Computed values

DFT-HSE06 run on wurtzite GaN in P63mc, Ge on Ga's site next to Mn on Ga's site, charge +1, spin 2, about C1 symmetry, nucleus: Ga with 4 N at 1.94 to 1.97 Å, 3.18 Å from the atom with the most spin (remark: the isotropic part lacks core polarization) finished: gallium-69 contact hyperfine constant = 17.7 MHz, anisotropic part (A∥ − a_iso)/2 of the ⁶⁹Ga hyperfine interaction = 1.25 MHz
DD-PBE0 on HSE06 geometries run on beta-Ga2O3 in C2/m, vacant gallium site paired with substitutional indium on the gallium site, charge -1, spin 1, on the Ga site with 4 O at a mean 1.84 Å and the Ga site with 6 O at a mean 2.00 Å, about Cs symmetry, nucleus: Ga with 6 O at 1.97 to 2.00 Å, part of the defect, 3.78 Å from the atom with the most spin (remark: the isotropic part lacks core polarization) finished: gallium-69 contact hyperfine constant = -1.63 MHz, anisotropic part (A∥ − a_iso)/2 of the ⁶⁹Ga hyperfine interaction = 0.38 MHz